First-principles data

| formula | symmetry | system | method | remark | result | measured |
|---|---|---|---|---|---|---|
| tetragonal Mo1 N1 Nb1 | No. 129 | - | PET-OMat-S (machine-learned potential) | - | compression modulus 279 GPa | - |
| monoclinic Mo1 S6 Se2 Sn1 Ta2 | No. 6 | superlattice, 2/2 stacking | r²SCAN+rVV10 | - | volumetric mass density 6.091 g/cm^3; average distance from each atom to its closest neighbor 2.482 Å; lattice constant a 5.936 Å; unit-cell parameter b 3.405 Å; lattice parameter c 25.00 Å; β angle of the conventional unit cell 90.19 ° | - |
| orthorhombic Cr1 Mn1 O4 | No. 63 | - | r2SCAN | not the ground state | maximum spin magnetic moment on a single atom 3.968 μ_B | - |
| Rh2PtTi2Al2 | R3m | 1 + 1 superlattice | HSE06 | doubtful | electron band mass 0.90 m₀ | - |
| HfFeZn2Ag2 | Imm2 | 1 + 1 superlattice | HISS | - | net magnetic moment μ 0.35 μB per atom | - |
| tetragonal Ir2 Ni3 | No. 139 | - | vdW-DF-cx | - | calculated bandgap 0.00 eV | - |
| CrSCl | - | sheet | HSE06 | - | net magnetic moment μ 1.00 μB per atom | - |
| tetragonal Co1 Fe1 Ta2 Zr2 | No. 89 | superlattice, 2/2 stacking | PBEsol | - | D(E) averaged from about 0.4 eV below to about 0.4 eV above EF 1.181 states/eV per atom | - |
| orthorhombic Co3 Ni3 Pt2 | No. 47 | superlattice, 1/1 stacking | HSE06 | - | D(E) averaged from about 0.4 eV below to about 0.4 eV above EF 0.343 states/eV per atom; spin polarization around the Fermi energy -46.02 %; maximum spin magnetic moment on a single atom 2.322 μ_B | - |
| rhombohedral Co1 Mg2 Zn3 | No. 166 | - | r2SCAN | - | D(E) averaged from about 0.4 eV below to about 0.4 eV above EF 0.444 states/eV per atom | - |
| cubic Fe4 Ta1 Zn1 | No. 216 | - | MACE-MPA-0 (machine-learned potential) | - | VRH shear modulus G 81.90 GPa; E_Hill 214.1 GPa; elastic stiffness constant C11 277.3 GPa; elastic stiffness constant C12 138.5 GPa; elastic stiffness constant C44 91.46 GPa; Hill-averaged Poisson ratio 0.307 | - |
| trigonal ordered SnS₀.₅Se₁.₂₅Te₀.₂₅ | No. 156 | - | LDA | - | calculated bandgap 0.00 eV | - |
| rock-salt indium(II) selenide | - | - | RPA@r²SCAN | - | formation energy from the elements -0.51 eV per atom | InSe (phase not stated): formation enthalpy = -118 kJ/mol (powder, 298.15 K, uncertainty 13 kJ/mol, auxiliary data not documented, oxygen combustion calorimetry) |
| Fe2PtPdSi2 | P4mm | - | rSCAN | - | D(E) averaged from about 0.4 eV below to about 0.4 eV above EF 0.467 states/eV per atom; spin polarization around the Fermi energy -68.35 %; maximum spin magnetic moment on a single atom 2.132 μ_B | - |
| AgSbSe | Pnma | - | MS-PBEl | doubtful: it includes the strain energy of another functional's geometry | formation energy from the elements -0.06 eV per atom | - |
| tetragonal Cu3 Li1 | No. 139 | - | HSE06 | - | cell volume per atom 12.2 Å³ per atom | - |